Calculated properties

Calculations on interstitial tungsten (W_{i}) in hexagonal GaN (total magnetic moment 1 μB for q = +3 and 2 μB for q = +2, metastable configuration at q = +3) with HSE (remark: such values missed their lab check) yield a Franck–Condon shift dFC in charge state +3, from the geometry of charge state +2 of 0.60 eV, a Huang–Rhys S of the final charge state +3 after a vertical transition at the geometry of charge state +2 of 16, an effective vibrational quantum ħΩ at charge +3 along the generalized coordinate Q between charge states +3 and +2 of 32 meV, a Franck–Condon shift dFC in charge state +2, from the geometry of charge state +3 of 0.69 eV, a Huang–Rhys S of the final charge state +2 after a vertical transition at the geometry of charge state +3 of 18 and an effective vibrational quantum ħΩ at charge +2 along the generalized coordinate Q between charge states +3 and +2 of 33 meV. Calculations on primitive tetragonal B4LuRh4 (structure optimized with r2SCAN) with r²SCAN yield a ballistic-limit conductance per cross-sectional area, current crossing the (001) plane of 0.466 ×10¹⁵ S/m², a ballistic-limit conductance per cross-sectional area, current crossing the (100) plane of 0.551 ×10¹⁵ S/m², a ballistic-limit conductance per cross-sectional area, current crossing the (110) plane of 0.529 ×10¹⁵ S/m², a ballistic-limit conductance per cross-sectional area, current crossing the (101) plane of 0.568 ×10¹⁵ S/m² and a ballistic-limit conductance per cross-sectional area, current crossing the (111) plane of 0.557 ×10¹⁵ S/m². With PBE0-D3(BJ)//ωB97X-D3(BJ), we obtain for the gas-phase ion-pair formation e⁻ + SiH3CH2SiH2Me → CH3SiH2CH2SiH2⁺ (rearranged) + H⁻ + e⁻ (parent molecule: 1,3-disilabutane) (remark: not checked against measurements) a thermodynamic energy threshold E_thr at 0 K of 9.38 eV. With r2SCAN ΔSCF on r2SCAN+rVV10 geometries, we obtain for a Sn atom (bonded to 4 N) of intact adsorbed Sn(NMe2)4 on bare Si(100), with buckled dimers (p(2×2)) (coverage 0.85 per nm²) (remark: not checked against measurements; at best metastable, as a reacted form is lower) an initial-state part of the Sn 3d5/2 shift (relative to Sn bonded to 4 N in gaseous Sn(NMe2)4) of 1.91 eV. Calculations on the insertion TaI5(g) + SiH2(g) → Ta(SiH2I)I4(g) with PBE0-D3(BJ)//ωB97X-D3(BJ) (remark: the same calculation in ωB97M-V missed its lab check on transition metals' reaction enthalpies; the bond is only partly broken in the product) yield a ΔHr(T = 298 K) of -246.1 kJ/mol. Calculations on tetraisopropoxohafnium adsorbed on amorphous TiO2 with 4.1 OH per nm² (1.46 nm² cell) with r2SCAN+rVV10 (remark: not checked against measurements; one patch of a glass that a learned potential made) yield an energy of molecular adsorption, with negative values meaning bound of -3.03 eV. Calculations on a Ga atom (neighbours O at 1.86, 1.92, 1.94 and 1.96 Å; H at 1.65 Å; nearest metal Zn at 2.81 Å; 1.65 Å from the defect) at interstitial H (charge -1; as H on metal; nearest metals Ga at 1.7 Å, Zn at 1.7 Å, Zn at 2.8 Å, Ga at 3.1 Å and Zn at 3.2 Å) in non-crystalline InGaZnO4 with LAK on r2SCAN geometries (remark: such values missed their lab check; a learned potential made the glass; usually not the lowest form at this charge) yield a C_Q(⁷¹Ga) of 6.7 MHz and a η (EFG) of 0.40. Calculations on the gas-phase dissociation SiMe2(NiPr2) → SiMe2 + NiPr2 with B2GP-PLYP-D3(BJ)//ωB97X-D3(BJ) (remark: not checked against measurements) yield a bond dissociation energy (BDE) at 0 K of 2.85 eV. Calculations on an O atom (bonded to 3 In; to 4 In without the defect; 2.76 Å from the defect) at an O vacancy holding two H (charge +2; as one H on metal and a hydroxyl; the missing O was bonded to 2 In and 2 Zn; nearest metals Zn at 1.8 Å, Zn at 2.3 Å, In at 2.5 Å, In at 2.6 Å and Zn at 2.8 Å) in amorphous indium-zinc oxide (1:3 In:Zn) with LAK on r2SCAN geometries (remark: such values missed their lab check; a learned potential made the glass) yield a ¹⁷O quadrupole coupling constant (C_Q) of 3.86 MHz. Calculations on the aqueous cleavage of the Si-F bond of Si(OSiH3)3-F (a cluster model of fluorinated SiO2) by water (helped by NH4⁺) (3 further explicit waters, etchant at 1 mol/L, an alternative to the lowest path found, associative path) with PBE0-D3(BJ)/SMD//B3LYP-D4 (remark: this method missed its lab check) yield a ΔG‡(25 °C, largest rise from reactants or any earlier minimum) of 88.1 kJ/mol. With ωB97M-V//ωB97X-D3(BJ), we obtain for the gas-phase silylation Zn(CH3)2 + Si2H6 → Zn(SiH3)(CH3) + SiH3CH3 a transmission coefficient κ (Eckart tunneling, highest TS, 100 °C) of 1, a transmission coefficient κ (Eckart tunneling, highest TS, 200 °C) of 1, a transmission coefficient κ (Eckart tunneling, highest TS, 300 °C) of 1 and a transmission coefficient κ (Eckart tunneling, highest TS, 400 °C) of 1. With r2SCAN (VASP), we obtain for Bi on As's site at the coherent twin boundary on (111) in GaAs in F-43m (a rotation twin, charge 0, relative to its site in the bulk) (remark: not checked against measurements) a site energy at 1.2 Å from the fault center toward the cation face (hexagonal stacking) of -0.030 eV, an E_site (cubic stacking, 2.1 Å from the fault midplane toward the anion face) of -0.006 eV, a segregation energy in a cubic-stacked layer 4.5 Å from the fault centre towards the cation face of 0.001 eV and an E_site (cubic stacking, 5.3 Å from the fault midplane toward the anion face) of 0.000 eV. With a mean-field microkinetic model on r2SCAN+rVV10//rev-vdW-DF2 (worse than guessing on published processes), we obtain for thermal ALD of Ir on Ir(111) from Ir(CH2CHCHCH2)Cp, then O3, then H2 (doses: 10 Pa for 2 s then 100 Pa for 10 s then 100 Pa for 10 s, with 5 s purges) (remark: this model missed its lab check; the model has no sink for the precursor's carbon, so any that stays limits growth) a lowest deposition temperature within the ALD window, scanned from 50 to 400 °C of 125 °C. With ωB97M-V//PBE0-D3(BJ), we obtain for the gas-phase reaction LiF → Li + F (remark: not checked against measurements) a bond dissociation enthalpy at 298 K of 570.8 kJ/mol, a ΔGr at 298 K and 1 bar of 542 kJ/mol, a ΔGr at 500 K and 1 bar of 522 kJ/mol and a ΔGr at 700 K and 1 bar of 501 kJ/mol. Calculations on the reaction HfCp(NMe2)3 → C11H22HfN3* + H* (by C-H scission; HfCp(NMe2)3 = (cyclopentadienyl)tris(dimethylamido)hafnium) at a full inhibitor layer of acetic acid (bound by AcOH → C2H3O2* + ½ H2; 6.7 per nm²), less one molecule per cell, on clean Cu(111) surface (1.48 nm² of surface per supercell) with optB88-vdW//r2SCAN+rVV10 (remark: not checked against measurements; a product has no bond to the surface, and might desorb) yield a reaction energy to the adsorbed products, relative to the separated reactants of 0.01 eV. Calculations on gaseous La(NH2) (name: amidolanthanum) with ωB97X-D3(BJ) yield a Hirshfeld charge on La of 0.26 e and a stockholder (Hirshfeld) charge on the amido ligand of -0.26 e.